DFT (PBEsol) gives zirconium digermanide (ZrGe$_{2}$) (#63) (uniaxial strain ∥ [100]: +3.6%, transverse dimensions constant) an average DOS within approximately ±0.2 eV of the Fermi level of 0.270 states/eV per atom, an energy difference ΔE with respect to the unstrained lattice of 13.51 meV/atom and a uniaxial normal stress (compression negative) of 6.819 GPa.
DFT (PBE) predicts that NbSe$_{3}$Ta (#11) (uniaxial strain ∥ [010]: +3%, transverse dimensions constant) has a mean nearest-neighbour (NN) spacing of 2.592 Å, a minimum distance from Ta to its nearest neighbors of 2.534 Å and a maximum distance from Ta to its first-shell neighbors of 2.752 Å.
DFT (r2SCAN) predicts that N$_{3}$NbTa$_{2}$ (#190) has an average DOS within approximately ±0.4 eV of the Fermi level of 0.099 states/eV per atom.
DFT (PBEsol) gives sigma-AlTa$_{2}$ (#136) (-0.5% [110] uniaxial strain) a lattice parameter along the a axis of 9.834 Å, a unit-cell parameter c of 5.173 Å, a density ρ of 12.91 g/cm^3, a mean nearest-neighbour (NN) spacing of 2.639 Å, a minimum distance from Ta to its nearest neighbors of 2.567 Å and a maximum distance from Ta to its first-shell neighbors of 3.286 Å. In experiments on unstrained AlTa2 (Nb2Al type, P42/mnm), a = 9.828, c = 5.232 Å. In experiments on unstrained AlTa2 (P42/mnm), the density is 12.774 g/cm³ (X-ray).
DFT (PBE) gives CdO$_{2}$Zn (#156) (+1.2% equibiaxial strain in (0001)) (remark: without LO-TO splitting) a highest phonon wavenumber at q = 0 (without LO–TO splitting) of 511 cm^-1.
PET-OMat-S+D3(BJ) (machine-learned potential) gives BaFe2HfO6 (R3) (-3.6% biaxial strain in the (0001) plane) an energy difference ΔE with respect to the unstrained lattice of 33.60 meV/atom and a mean in-plane stress (negative in compression) of -12.38 GPa.
DFT (PBEsol) gives CdHg$_{4}$S$_{5}$ (#160) an E$_{form}$ of -0.26 eV atom⁻¹.
LAK gives PbFeCO2 (P4/mmm) an average DOS within approximately ±0.2 eV of the Fermi level of 0.128 states/eV per atom, a spin polarisation of the electronic states near the Fermi level of 3.44 % and a maximum site-projected spin moment of 3.168 μB.
hybrid DFT (HSE06) predicts that GeSiO4 (F-43m) (on the lattice of ZrSiO4) has a calculated lowest direct bandgap of 3.071 eV.
rev-vdW-DF2 gives MoSi$_{6}$TiZr (#3) (remark: doubtful: it includes the strain energy of another functional's geometry) an E$_{form}$ of -0.50 eV atom⁻¹.
DFT (PBE) gives In3GaSe3S (P3m1) (remark: doubtful: it includes the strain energy of another functional's geometry) an E$_{form}$ of -0.52 eV atom⁻¹.
DFT (PBEsol) gives Pb$_{6}$SSe$_{2}$Te$_{3}$ (#12) (+1.2% equibiaxial strain in (001)) (remark: doubtful) a hole effective mass (harmonic mean over directions) of 0.111 m_e.